Simulation summary

Task: estimate the the study of doping limits (r2SCAN+rVV10, against HSE06's band edges) result for AgCuIn2Se4 (I-4).
Answer: E_CBM − E_pin for n-type doping -0.03 eV, p-type doping limit above the VBM -0.03 eV and min(n-type doping limit below CBM, p-type doping limit above VBM) -0.03 eV